{"formula": "Sr3AuAl3Ge2", "sg": "P-62m", "xc": "r²SCAN", "field gradient Vzz (Sr) [×10²¹ V/m²]": 2.15, "field gradient's asymmetry (Sr)": 0.46, "quadrupole coupling size (Sr) [MHz]": 15.8, "highest NQR line (Sr) [MHz]": 2.59, "field gradient Vzz (Al) [×10²¹ V/m²]": -1.27, "field gradient's asymmetry (Al)": 0.34}
{"formula": "La2Pt4In5", "sg": "Fmmm", "xc": "r²SCAN", "electrons per atom (filled shells, La 5d)": 2.0, "band centre from the Fermi level (filled shells, La 5d) [eV]": -2.34, "electrons per atom (filled shells, La 4f)": 0.2, "band centre from the Fermi level (filled shells, La 4f) [eV]": -1.80, "electrons per atom (filled shells, Pt 5d)": 9.0, "band centre from the Fermi level (filled shells, Pt 5d) [eV]": -3.09}
{"formula": "CoRhPd2As2", "sg": "P-4m2", "xc": "r²SCAN", "volume [Å³ per atom]": 14.6}
{"formula": "Zr3PoCl7", "sg": "P1", "xc": "HSE06", "sizes of the largest moments within atomic spheres (Zr) [μB]": 0.44}
{"formula": "ZrFeAl3", "sg": "Pnma", "xc": "r²SCAN", "elastic constant (C11) [GPa]": 195, "elastic constant (C12) [GPa]": 50.5, "elastic constant (C13) [GPa]": 68.3, "elastic constant (C22) [GPa]": 192, "elastic constant (C23) [GPa]": 82.9, "elastic constant (C33) [GPa]": 190}
{"formula": "CsRb2PuCl8", "sg": "P2/m", "xc": "r2SCAN+rVV10", "electron density of states mass [m_e]": 12, "effective density of conduction states at 300 K [per cm³]": 1.1e+21, "distance to the next conduction band of its spin [eV]": 0.50, "hole density of states mass [m_e]": 13, "effective density of valence states at 300 K [per cm³]": 1.1e+21, "distance to the next valence band of its spin [eV]": 0.17}
{"formula": "WF6", "sg": "Pnma", "xc": "r2SCAN+rVV10 shifted to the HSE06 gap", "refractive index at long wavelengths": 1.63, "electronic permittivity": 2.67, "refractive index at 589 nm": 1.65, "birefringence at long wavelengths": 0.002, "birefringence at 589 nm": 0.002, "Abbe number": 44}
{"formula": "BaPd2Al9", "sg": "P6/mmm", "xc": "r²SCAN", "states at the Fermi level per eV per atom of its element (Ba 5d)": 0.55, "states at the Fermi level per eV per atom of its element (Pd 4d)": 0.17, "states at the Fermi level per eV per atom of its element (Al 3p)": 0.19}
{"formula": "C14H15N3OS2", "sg": "P-1", "xc": "r2SCAN+rVV10", "distance to the next valence band [eV]": 0.00}
{"formula": "Nb3V8Pt", "sg": "R3m", "xc": "r²SCAN", "resistivity times mean free path along worst axis [×10⁻¹⁶ Ω m²]": 16.7}
{"formula": "K3NaSi4", "sg": "P21/c", "xc": "r²SCAN", "electron density of states mass [m_e]": 1.3, "effective density of conduction states at 300 K [per cm³]": 3.7e+19, "distance to the next conduction band [eV]": 0.16, "hole mass [m_e]": 1.4, "hole density of states mass [m_e]": 2.6, "effective density of valence states at 300 K [per cm³]": 1.1e+20}
{"formula": "Y2NiRh", "sg": "Amm2", "xc": "r²SCAN", "energy of formation [eV per atom]": -0.61}